Calculations on a free-standing [100] nanowire (d = 0.81 nm) of orthorhombic Ni2Si (dinickel silicide) (space group Pnma) (modeled as a periodic Ni16Si8 cell of 24 atoms) with PBEsol on rescaled r²SCAN geometries (remark: not checked against measurements; partly reconstructed from the ideal cut) yield an energy ΔE above the bulk crystalline phase (T = 0 K) of 0.806 eV/atom and an effective surface energy γ_eff at 0 K (excess energy per nominal area) of 2.47 J/m^2.

Calculations on aqueous Si-Cl bond breaking on post-halogen-etch Si (Si(SiH3)3-Cl cluster) with HF as the attacking species (4 added explicit waters, c(etchant) = 1 mol/L, along the associative path) with r²SCAN-D4/SMD//B3LYP-D4 (remark: this method missed its lab check) yield a Δ‡G at 25 °C (greatest increase from the reactants or any preceding local minimum) of 38.3 kJ/mol and a log10 of the per-bond transition state theory rate in s⁻¹ at 25 °C in 1 M etchant of 6.1.

Calculations on the hydrogen–hafnium complex (H_i–Hf_Al) in AlN (aluminum nitride) (lowest-energy structure taken separately for each charge) with DFT (r2SCAN) (remark: not checked against measurements) yield a relaxation volume in charge state -1 with the Fermi level at the valence band maximum of 13.1 Å3, a defect relaxation volume in charge state -1 at E_F = E_CBM of 6.4 Å3, a dE_f/dε_∥ ((001) biaxial strain, tension positive, charge state -1, E_F = E_VBM) of -311 meV/%, a dE_f/dε for uniaxial stress ∥ [100] (ε > 0 in tension, q = -1, E_F = E_VBM, min. over orientations) of -119 meV/% and a maximum strain derivative of the defect formation energy over orientations, uniaxial tension along [100], charge state -1, Fermi level at the VBM of -106 meV/%.

Calculations on indium impurity atoms dissolved in cubic TiN (titanium nitride) (space group Fm-3m) (Δμ_i ≤ 0 and vacancy E_f ≥ 0 as the only bounds on the rich limits, no limits from other compounds) with DFT (r2SCAN) (remark: this method missed its lab check; this route is in doubt) yield an equilibrium activation energy Q for diffusion via N vacancies in the Ti-rich limit, measured from its lowest-energy site of 6.59 eV and an equilibrium E_a for N-vacancy-assisted diffusion from the ground-state site, N-rich of 13.24 eV.

With hybrid DFT (HSE06), we obtain for an O vacancy with added N near the interface of amorphous Al2O3 on amorphous In3GaZn2O8 (2.6 Å into the amorphous In3GaZn2O8 from interface 1) (remark: one site in one model; the defect moves or rebonds away from this site) a total spin magnetization in charge state +3 of 0.00 μB, a shortest bond distance from the N atom, to a neighbouring O, charge state +3 of 1.403 Å and a partial charge of the nitrogen atom from intrinsic atomic orbitals, charge state +3 of -0.11 e.

Calculations on F on O's site next to interstitial H in MgO (space group Fm-3m) (charge +1, spin 1/2, about C3v symmetry, nucleus: Mg with 1 H at 1.90 Å and 5 O at 1.99 to 2.16 Å, 1.9 Å from the atom with the most spin, mean of 3 alike) with hybrid DFT (HSE06) (remark: this charge is never the stable one; the isotropic part lacks core polarization) yield an isotropic part of the ²⁵Mg hyperfine tensor of 0.03 MHz and an anisotropic ²⁵Mg hyperfine coupling constant b (A∥ = a + 2b) of -0.91 MHz.

Calculations on a Ga atom (neighbours O at 1.81, 1.85, 1.86 and 1.89 Å; nearest metal In at 2.94 Å; 2.14 Å from the defect) at an O vacancy (charge +2; the missing O was bonded to 2 Ga and 1 Zn; nearest metals Ga at 2.1 Å, Ga at 2.4 Å, Ga at 2.8 Å, Ga at 3.0 Å and Zn at 3.2 Å) in amorphous oxide with a metal composition of In:Ga:Zn = 1:4:1 with DFT (r2SCAN) (remark: not checked against measurements; a learned potential made the glass; without the cell's charged background, about 0.2 eV higher per unit of positive charge; with the core hole its sign may differ) yield an initial-state Ga 1s core-level shift (CLS) from the mean Ga binding energy in the defect-free film of 0.26 eV and an initial-state Ga 1s core-level binding energy shift relative to the same atom in the defect-free structure of 0.76 eV.

With DFT (r2SCAN), we obtain for an O atom (bonded to 3 In; 3.11 Å from the defect) at interstitial H (charge -1; as H on metal; nearest metals Zn at 1.6 Å, In at 2.3 Å, In at 2.6 Å, Zn at 3.7 Å and Ga at 3.7 Å) in amorphous oxide with a metal composition of In:Ga:Zn = 3:1:1 (remark: not checked against measurements; a learned potential made the glass; usually not the lowest form at this charge; includes a lasting rearrangement of the glass; without the cell's charged background, about 0.2 eV higher per unit of positive charge; with the core hole its sign may differ) an initial-state O 1s core-level shift (CLS) from the mean O binding energy in the defect-free film of -0.53 eV and an initial-state O 1s core-level binding energy shift relative to the same atom in the defect-free structure of 0.03 eV.